In3Ga2Te5 (space group C2/m), neutral Te-on-In antisite (site 2 of 2), 30-atom cell by r2SCAN+D3(BJ)-ATM -> D(E) averaged from about 0.4 eV below to about 0.4 eV above EF 0.401 states/eV per atom
NbPtSi (space group Pnma), (0 1 0) slab, 9.5 Å film by HSE06 (remark: doubtful: it includes the strain energy of another functional's geometry) -> specific surface energy 2.55 J/m2
Cu2CdGeTe4 (space group C2) by PET-MAD-S 1.6 (machine-learned potential) -> volume 28.8 Å3/atom
ZnAlAsS (space group R3m) by PBEsol (remark: without LO-TO splitting) -> maximum zone-center phonon frequency (no LO-TO splitting) 406 cm^-1
BaCu2Sb2Se6 (space group P-1) by r2SCAN (remark: doubtful) -> harmonic mean of the directional hole effective masses 1.262 m0
BaScZn2 (space group P4/mmm), (110) surface, 7.5 Å film by optB88-vdW -> D(E) averaged from about 0.2 eV below to about 0.2 eV above EF 1.067 states/eV per atom
MgSc3Zn (space group Cmcm) by PET-OMat-S (machine-learned potential) -> frequency of the lowest Γ-point optical mode (negative values denote imaginary frequencies) 88.30 cm^-1
diniobium pentoxide (space group Pbam) by r2SCAN (remark: doubtful) -> harmonic mean of the directional hole effective masses 4.325 m0
NbWMo2 (space group Fm-3m), neutral Mo-on-W antisite, 32-atom cell, from the pure elements by MACE-MPA-0 (machine-learned potential) -> E_f 0.08 eV
In3PSb2 (space group Cm), (010) surface, 13.4 Å film by PBEsol -> specific surface energy 0.48 J/m2
D0c Pt3Al, Ni_Al center, 12.5% Ni by PBEsol+DMFT -> largest screened d-shell local moment in the paramagnetic phase 0.661 μ_B, instantaneous d-shell moment (maximum over sites) 1.056 μ_B
Ta3RhCo8 (space group P2/m), vanadium substitutional on Ta (next to 12 Co), 1 in 6 by r2SCAN -> D(E) averaged from about 0.4 eV below to about 0.4 eV above EF 0.807 states/eV per atom
Sr4CdCuP2As2 (space group Cm) by BEEF-vdW (remark: doubtful: it includes the strain energy of another functional's geometry) -> ΔHf -0.88 eV/atom
In4Bi (space group C2/m), (010) surface, 7.0 Å film by rMS-RPBEl -> calculated Eg 0.00 eV
Ti4CoZn3 (space group P4/mmm), (1 1 0) slab, 10.7 Å film by PBEsol -> specific surface energy 2.01 J/m2
LaAg2Zn2 (space group I4/mmm), (1 0 0) slab, 4.3 Å film by HSE06 -> D(E) averaged from about 0.2 eV below to about 0.2 eV above EF 0.701 states/eV per atom
CaO2, (001) film, about 14 Å thick by LDA -> valence band maximum below the vacuum level 4.20 eV
Cs2BaZnCdS4 (space group Cm) by PET-OMat-S (machine-learned potential) -> arithmetic mean of the Voigt and Reuss shear moduli 9.85 GPa, E_Hill 24.97 GPa, highest Γ-point phonon frequency of the simulation cell 290.7 cm^-1, mixing energy relative to Cs2BaZn2S4 and Cs2BaCd2S4 in the C2/m structure 8.484 meV/atom, Poisson's ratio (Hill) 0.268, polycrystalline P-wave velocity 2.777 km/s
lanthanum yttriate (space group P-6m2) by HISS -> calculated maximum bandgap in the neighbourhood of the Fermi energy 3.842 eV, calculated highest occupied to lowest unoccupied eigenvalue gap 3.842 eV
FePtCu (space group Imm2), (1 0 0) slab, 6.7 Å film by AM05 -> calculated Eg 0.00 eV
FeAlSi (space group I4mm) by LDA -> D(E) averaged from about 0.4 eV below to about 0.4 eV above EF 0.482 states/eV per atom, spin polarisation near the Fermi level -25.01 %, largest local magnetic moment (spin contribution) 0.798 μ_B
ordered InP0.2As0.8 (space group I4/mmm), (1 0 0) slab, 6.0 Å film by r2SCAN -> mean nearest-neighbour (NN) spacing 2.756 angstrom, vertical distance between the film's topmost and bottommost nuclei 4.018 angstrom, shortest interatomic distance 2.686 angstrom
CaNi3Al2 (space group P6/mmm), neutral Ca vacancy, 36-atom cell, from the pure elements by SevenNet-0 (machine-learned potential) -> E_f 1.90 eV
OsAl, slab model of the (110) surface, about 11 Å thick, with Ru for the outermost Os by WC -> D(E) averaged from about 0.2 eV below to about 0.2 eV above EF 0.889 states/eV per atom
Nb4W3Mo4, slab model of the (110) surface, about 9 Å thick (on the ordered crystal's own axes), with Co for the outermost W by r2SCAN -> total magnetic moment per atom 0.12 μB/atom
Sc4Co2Au (space group R-3m) by MS-B86bl -> calculated Eg 0.00 eV
AuZn4Ga (space group P4/mmm) by r2SCAN -> D(E) averaged from about 0.2 eV below to about 0.2 eV above EF 0.219 states/eV per atom
Mn6CN2 (space group P-31m), S_N center, 1 in 6 by MACE-MPA-0 (machine-learned potential) -> ΔE_sub 1.47 eV
Au5Ag5Sn2 (space group C2/m), Cd_Au center (next to 7 Ag, 3 Au and 2 Sn), 1 in 15 by r2SCAN -> cell length a 13.05 angstrom, b-axis length 4.153 angstrom, cell parameter along the c axis 9.279 angstrom, mean dopant-site bond length (CN = 12) 2.967 angstrom, relative change in volume per atom 0.486 %
MgZn2O3 (space group Cc), (0 1 0) slab, 9.6 Å film by PBEsol -> specific surface energy 1.22 J/m2
SrSn2Te3 (space group Pmc2_1), In_Sn center (6-fold site), 1 in 8 by PBEsol -> ΔE_sub 0.10 eV
WVO4 (space group Pmn21) by PBEsol (remark: doubtful; without LO-TO splitting) -> maximum zone-center phonon frequency (no LO-TO splitting) 704 cm^-1